With transition-state theory on PBEsol, we obtain for a single Rh adatom at an Ag-substituted B-type step of Rh(111), with every second edge atom replaced by Ag (remark: the same calculation in r2SCAN+rVV10 missed its lab check on barriers; the adatom is metastable, as it's lower once it enters or rearranges the surface; the added element's arrangement is assumed) a terrace hopping rate per path at 25 °C of 1.7e+08 s⁻¹, a terrace hopping rate per path at 100 °C of 1.1e+09 s⁻¹, a terrace hopping rate per path at 250 °C of 9.8e+09 s⁻¹ and a terrace hopping rate per path at 400 °C of 3.2e+10 s⁻¹.
With transition-state theory on RPBE with PBEsol's prefactor, we obtain for an isolated Ru adatom at the A-type step (square microfacet) of Ru(0001), with every third edge site occupied by Sn (remark: the same calculation in r2SCAN+rVV10 missed its lab check on barriers; the adatom is metastable, as it's lower once it enters or rearranges the surface; functionals disagree on its spin; the added element's arrangement is assumed) a terrace hopping rate per path at 25 °C of 2.4 s⁻¹, a terrace hopping rate per path at 100 °C of 670 s⁻¹, a terrace hopping rate per path at 250 °C of 400000 s⁻¹ and a terrace hopping rate per path at 400 °C of 1.4e+07 s⁻¹.
With transition-state theory on r2SCAN+rVV10, we obtain for a single Ir adatom at a close-packed step on vicinal Cu(100) (remark: this method missed its lab check on barriers; the adatom is metastable, as it's lower once it enters or rearranges the surface) a terrace hopping rate per path at 25 °C of 1.3e-07 s⁻¹, a terrace hopping rate per path at 100 °C of 0.0010 s⁻¹, a terrace hopping rate per path at 250 °C of 27 s⁻¹ and a terrace hopping rate per path at 400 °C of 7900 s⁻¹.
Calculations on a single Ir adatom at a B step (with a triangular microfacet), with Ru in every second site of its edge, of Ir(111) with transition-state theory on RPBE with PBEsol's prefactor (remark: the same calculation in r2SCAN+rVV10 missed its lab check on barriers; the added element's arrangement is assumed) yield a terrace hopping rate per path at 25 °C of 310000 s⁻¹, a terrace hopping rate per path at 100 °C of 7.5e+06 s⁻¹, a terrace hopping rate per path at 250 °C of 2.9e+08 s⁻¹ and a terrace hopping rate per path at 400 °C of 2.1e+09 s⁻¹.